formula & space group & system & theory & remark & result \\
\hline
Bi3 Sb1 Ti4 & R3, rhombohedral & - & r2SCAN & - & density of states within about 0.4 eV of the Fermi level 0.626 states/eV per atom; energy of mixing from TiBi and TiSb in the P213 structure 5.208 meV/atom \\
Pb3O4 & Pbam & Ru substituting for Pb (site 2 of 2), 1 in 12 & HSE06 & doubtful: the result may have an error that comes from the set-up or the analysis & mean distance from the doped site to its 6 nearest neighbours 2.359 Å \\
CdSe & Pmmn & (100) surface, 4.3 Å film & HISS & doubtful: it includes the strain energy of another functional's geometry & surface energy 0.26 J/m2 \\
SrIrCoO6 & P312 & (11-20) surface, 5.1 Å film & HSE06 & doubtful: it includes the strain energy of another functional's geometry & surface energy 0.65 J/m2 \\
Ag1 Ba1 Bi1 Te3 (010) surface & P2$_1$/m, monoclinic & 4.5 Å film & r2SCAN & - & electron affinity 3.37 eV \\
Mg1 O3 V1 & Cmcm, orthorhombic & Nb$_\text{Mg}$ defect, 1 in 6 & HSE06 & doubtful & theoretical widest gap near the Fermi level 1.241 eV \\
wurtzite BP (10-10) surface & - & 13.8 Å film & r2SCAN+D4 & - & electron affinity 4.42 eV \\
Mg1 S1 Te3 Zn3 & Amm2, orthorhombic & neutral v$_\text{Mg}$ defect, 32-atom cell & PBEsol & doubtful: the moment doesn't fit the electron count, so bands are partly filled on this k-mesh & theoretical widest gap near the Fermi level 0.280 eV; theoretical gap between filled and empty levels 0.000 eV \\
Be1 Cu1 Ga1 S4 Zn1 & I-4, tetragonal & - & PET-MAD-S 1.6+D3(BJ) (machine-learned potential) & - & bulk modulus 86 GPa \\
HfMo11Ge4 & C2 & middle pair & HSE06 & doubtful: it includes the strain energy of another functional's geometry & interaction energy of the pair (negative for attraction) 0.201 eV \\
MgLaPdSi2 & I-4m2 & (100) surface, 6.3 Å film & LDA & - & density of states within about 0.2 eV of the Fermi level 0.719 states/eV per atom \\
Al4 As4 K1 O2 Rb3 & P1, triclinic & - & SevenNet-0+D3(BJ) (machine-learned potential) & - & formation energy -1.08 eV/atom \\